First-principles data

Formula; Space group; System; Method; Remark; Result
ZrO2; P42/nmc; Y on Zr's site; r2SCAN; this charge state isn't settled; Bader charge of the Y atom (defect charge +1) 2.26 e
fluorinated (111) facet of bixbyite Y2O3 carrying 3.1 F per square nanometre; -; top Y atom (originally bonded to 3 O and 3 F) carrying 3 acac (the surface has 3 F fewer), 1.94 nm² cell; r2SCAN+rVV10; a state may be metastable; "Bader charge of the Y atom 2.19 e; total Bader charge of the ligands -2.51 e; outward displacement of the Y atom 0.13 Å; length of the Y atom's shortest bond to the surface 2.14 Å; number of the Y atom's remaining bonds to the surface 3"
α-N4Si3; P31c, trigonal; Y substituting for Si (Y_Si), on the 6c site with 4 N neighbours at a mean 1.74 Å; r2SCAN; -; "Bader charge of the Y atom (defect charge +2) 2.13 e; Bader charge of the Y atom (defect charge 0) 2.10 e; Bader charge of the Y atom (defect charge -1) 2.03 e"